Compound  Space group  Functional  Calculated E_gap [eV]
K2Ag2GeS4  Fddd  HSE06 hybrid DFT  2.80
CdMg₂Se₃  Cc  DD-RSH-CAM with spin-orbit coupling  3.49
Hf₂O₆Ti  P2₁/c  HSE06 hybrid DFT  4.37
Zr2TiGeO8  P2  HSE06 hybrid DFT  4.23